{"formula": "zinc-blende AlP", "case": "(110) facet, 3.9 Å thick film", "xc": "GGA-PBE", "remark": "doubtful: it includes the strain energy of another functional's geometry", "surface energy σ [J m⁻²]": 0.71}
{"formula": "Fe2P", "sg": "P-62m", "case": "neutral phosphorus vacancy (site 1 of 2), supercell size: 27 atoms", "xc": "optB88-vdW", "remark": "doubtful", "mean density of states in a window of roughly ±0.4 eV centred on E_F [states/eV per atom]": 0.880, "spin polarisation near the Fermi level [%]": -32.12}
{"formula": "Zn2SnO4", "sg": "Pbam", "case": "(010) surface, 14.6 Å film", "xc": "GGA-PBE", "calculated bandgap energy [eV]": 1.20}
{"formula": "HfZrMn4", "sg": "P63mc", "xc": "GGA-PBEsol", "formation enthalpy [eV per atom]": -0.27}
{"formula": "WRh3", "sg": "P63/mmc", "case": "ε_biaxial = +1%, strain plane (0001)", "xc": "PW91", "mean density of states in a window of roughly ±0.4 eV centred on E_F [states/eV per atom]": 0.735}
{"formula": "HfZrS2O2", "sg": "Cmmm", "xc": "GGA-PBE", "average volume per atom [Å^3/atom]": 17.2}
{"formula": "Mg5HgSSe5", "sg": "Cm", "xc": "GGA-PBE", "m_e* [m_e]": 0.18}
{"formula": "MgZn3O4", "sg": "P3m1", "case": "neutral magnesium vacancy, (0001) biaxial strain ε = -2%, 32-atom cell, relative to the pure elements", "xc": "GGA-PBE", "remark": "doubtful: it includes the strain energy of another functional's geometry", "defect formation energy [eV]": 8.11}
{"formula": "MoSiC2", "sg": "P63mc", "case": "(11-20) facet, 7.7 Å thick film", "xc": "r²SCAN", "surface energy σ [J m⁻²]": 1.96}
{"formula": "BVS4", "sg": "I-4", "case": "(100) facet, 5.0 Å thick film", "xc": "r²SCAN", "remark": "doubtful: it includes the strain energy of another functional's geometry", "surface energy σ [J m⁻²]": -0.03}
{"formula": "TiVMnFe", "sg": "P4mm", "xc": "PET-OMat-S (machine-learned potential)", "lowest Γ-point phonon frequency excluding acoustic modes (imaginary reported as negative) [cm⁻¹]": 155.0}
{"formula": "CoNi3Al4", "sg": "Im-3m", "case": "boron incorporated on the aluminum sublattice, on 1 of 16 sublattice sites", "xc": "r²SCAN", "mean density of states in a window of roughly ±0.4 eV centred on E_F [states/eV per atom]": 0.546}
{"formula": "Zn2SnGeO6", "sg": "R3", "case": "gallium incorporated on the germanium sublattice, on 1 of 4 sublattice sites", "xc": "MACE-MPA-0 (machine-learned potential)", "ΔE_sub [eV]": 0.14}
{"formula": "In8TeSSe6", "sg": "Cm", "case": "neutral Te interstitial, 32-atom cell", "xc": "PBE+D3(BJ)", "largest displacement of a host atom [angstrom]": 1.246}
{"formula": "tetragonal LaC2", "sg": "I4/mmm", "case": "(100) surface, 3.9 Å film", "xc": "GGA-PBEsol", "mean nearest-neighbour distance [angstrom]": 1.726, "z_max − z_min of the slab's atomic positions [angstrom]": 2.017, "shortest interatomic distance [angstrom]": 1.300}
{"formula": "hcp Tl", "case": "(11-20) facet, 8.6 Å thick film", "lab value": "Tl (phase not stated): mean surface energy 0.56 J/m² (553 K)", "xc": "GGA-PBE", "remark": "doubtful: it includes the strain energy of another functional's geometry", "surface energy σ [J m⁻²]": 0.29}